First-principles data

According to DFT (r2SCAN), Ba3Sr3Ir3AlGa2 (space group Cm, no. 8) has a ΔHf of -0.48 eV/atom.
At the DFT (r2SCAN) level, Ti substituting for Cr in PdCr2Te4 (space group I41/amd) (1 in 8) shows an energy of substitution of -1.02 eV.
According to DFT-PBEsol, a (110) slab of HfTa2Mn3 (approximately 9 Å thick, with Re on the outermost Mn sites) has a density of states N(E) averaged over approximately EF ± 0.2 eV of 0.934 states/eV per atom.
According to hybrid DFT (HSE06), the (110) surface of LiCdBO3 (space group P-1) (13.1 Å film) has an ionisation energy of 6.14 eV.
At the hybrid DFT (HSE06) level, Au3Cu2Ge(110) surface (space group P4/mmm, no. 123) (thickness t = 8.8 Å) (remark: doubtful: it includes the strain energy of another functional's geometry) shows a surface energy σ of 0.81 J/m^2.
According to DFT (r2SCAN), K at the W position (K(W)) (5-fold site) in La2W2O9 (space group P-1, no. 2) (sublattice concentration 1/4) has a calculated max. energy gap near EF of 1.282 eV and a calculated gap between the highest occupied and lowest unoccupied levels of 1.050 eV.
According to DFT (r2SCAN), the (11-20) surface of MgCuAs (space group P63mc) (8.2 Å film) has an ionisation energy of 4.08 eV.
According to DFT-PBEsol, Si4C3Ge(010) surface (space group Pmc2_1, no. 26) (thickness t = 11.3 Å) has a surface energy σ of 1.55 J/m^2.
According to DFT-PBEsol, a neutral Al-site vacancy (V(Al)) (next to 4 As) in Al3PAs2 (space group I-4m2, no. 119) (30-atom simulation cell) has a calculated max. energy gap near EF of 1.018 eV and a calculated gap between the highest occupied and lowest unoccupied levels of 0.000 eV.
According to DFT (r2SCAN), Sn substituting for In in DyCu4In (space group F-43m) (1 in 4) (remark: doubtful: the cells may be in different spin or electronic states, so their differences needn't come from the stated change) has a density of states N(E) averaged over approximately EF ± 0.4 eV of 0.769 states/eV per atom, a spin polarization P close to the Fermi level of -79.45 %, a net magnetic moment of the simulation cell (spin only) of 19 μB and a max. atomic spin moment ms of 4.694 μB.
According to DFT-PBEsol, HfNbSe3Te (space group Pm, no. 6) has a calculated Eg of 0.00 eV.
According to PET-OMAD-S (machine-learned potential), ordered LaAgSi0.5Sn0.5 (space group P3m1, no. 156) has a bulk modulus of 73 GPa.
According to PET-OMat-S (machine-learned potential), a neutral Te-site vacancy (V(Te)) (site 1 of 4) in ordered Hf0.75Ti0.25SeTe (space group P3m1, no. 156) (36-atom supercell, elemental reference states) (remark: doubtful: it includes the strain energy of another functional's geometry) has a defect formation enthalpy ΔHf of 1.12 eV.
According to r²SCAN+D3(BJ), an atomically thin sheet of niobium disulfide (space group R-3m, no. 166) (1-layer slab) has a mean NN distance of 2.474 Å, a separation of the outermost nuclei along the surface normal of 3.047 Å and a lattice parameter along the a axis of 3.377 Å.
At the r²SCAN+SOC level, a neutral Y-site vacancy (v(Y)) in Y2VIr3 (space group R-3m, no. 166) (24-atom supercell, elemental reference states) shows a defect formation enthalpy ΔHf of 3.39 eV.
At the DFT-PBEsol level, S substituting for P in BaIrP (space group P213) (1 in 8) shows an energy of substitution of -0.05 eV.
According to DFT-PBEsol, ZrMo4(100) surface (space group I4/m, no. 87) (thickness t = 3.6 Å) has a density of states N(E) averaged over approximately EF ± 0.2 eV of 1.211 states/eV per atom.
At the DFT (r2SCAN) level, Ge at the Ga position (Ge(Ga)) in L12 Fe3Ga (sublattice concentration 1/8) shows a density of states N(E) averaged over approximately EF ± 0.4 eV of 0.434 states/eV per atom, a spin polarization P close to the Fermi level of -33.45 %, a net magnetic moment of the simulation cell (spin only) of 57.87 μB and a max. atomic spin moment ms of 2.588 μB.
According to DFT-PBEsol, an atomically thin sheet of ordered MoTe1.25Se0.5S0.25 (remark: doubtful) has an electron affinity of 3.74 eV.
At the PBEsol+DMFT level, Pd3CuO (space group Pm-3m, no. 221) shows a largest lasting magnetic moment of any d shell in the paramagnetic regime of 0.091 μB, a largest equal-time local magnetic moment of any d shell of 0.805 μB and a QP mass enhancement of 1.177.
According to DFT-PBEsol, ordered Hf1.5Zr0.5BiP(11-20) surface (space group P3m1, no. 156) (thickness t = 3.8 Å) has a surface energy σ of 1.24 J/m^2.
According to r²SCAN+D3(BJ), MgB2C2(001) surface (space group Pnnm, no. 58) (thickness t = 5.5 Å) has a surface energy σ of 2.83 J/m^2.
According to DFT (r2SCAN), Si substituting for As (site 2 of 4) in Ga3Al4N3As4 (space group Imm2) (25% Si) has a lattice parameter along the a axis of 3.560 Å, a b-axis lattice constant of 3.594 Å, a length of lattice vector c of 36.80 Å, an average of the 4 shortest interatomic distances from the doping site of 2.448 Å and a change in cell volume per atom of -0.409 %.
At the DFT-PBEsol level, Na3Cu3P2Se2S6 (space group P1, no. 1) shows a ΔHf of -0.54 eV/atom.